First-principles data

r2SCAN run on LaAg2In3 (C2/m) finished: unscreened plasma energy of free electrons = 3.59 eV, least unscreened plasma energy over polarisations = 2.61 eV, lowest plasmon = 11.14 eV, plasmonic quality −ε1/ε2 at 633 nm = 0.40, sunlight absorbed by an opaque piece = 35 %, daylight through a 10 nm film = 22 %
r2SCAN+U run on BaNdMn₂O₅ (P4/mmm, #123) finished: unscreened plasma energy of free electrons = 2.64 eV, least unscreened plasma energy over polarisations = 0.03 eV, lowest plasmon = 1.49 eV, interband onset = 3.02 eV, width of clear window above plasmon = 1.53 eV, sunlight absorbed by an opaque piece = 73 %
r2SCAN run on Rh4PtB2 (Ima2) finished: unscreened plasma energy of free electrons = 3.59 eV, least unscreened plasma energy over polarisations = 3.10 eV, lowest plasmon = 12.36 eV, plasmonic quality −ε1/ε2 at 633 nm = 0.55, sunlight absorbed by an opaque piece = 31 %, daylight through a 10 nm film = 22 %
r2SCAN run on Pd4SbAs (Cmc21) finished: unscreened plasma energy of free electrons = 2.98 eV, least unscreened plasma energy over polarisations = 2.90 eV, lowest plasmon = 16.73 eV, plasmonic quality −ε1/ε2 at 633 nm = 0.29, sunlight absorbed by an opaque piece = 39 %, daylight through a 10 nm film = 26 %
r2SCAN run on Ir₂CuAl₈ (Immm, #71) finished: unscreened plasma energy of free electrons = 3.42 eV, least unscreened plasma energy over polarisations = 2.64 eV, lowest plasmon = 18.77 eV, sunlight absorbed by an opaque piece = 43 %, daylight through a 10 nm film = 17 %, width of hyperbolic range = 0.00 eV
r2SCAN run on Ti₃AuO (Cmcm, #63) finished: unscreened plasma energy of free electrons = 2.54 eV, least unscreened plasma energy over polarisations = 1.68 eV, lowest plasmon = 14.19 eV, plasmonic quality −ε1/ε2 at 633 nm = 0.07, sunlight absorbed by an opaque piece = 42 %, daylight through a 10 nm film = 21 %
r2SCAN run on BaAu4Ge12 (Im-3) finished: unscreened plasma energy of free electrons = 2.47 eV, lowest plasmon = 14.82 eV, sunlight absorbed by an opaque piece = 39 %, daylight through a 10 nm film = 13 %, mean interband ε2 from 800 to 2500 nm = 44
r2SCAN run on Y₃PdCu₃ (Imm2, #44) finished: unscreened plasma energy of free electrons = 3.84 eV, least unscreened plasma energy over polarisations = 3.57 eV, lowest plasmon = 6.09 eV, plasmonic quality −ε1/ε2 at 633 nm = 1.0, sunlight absorbed by an opaque piece = 36 %, daylight through a 10 nm film = 43 %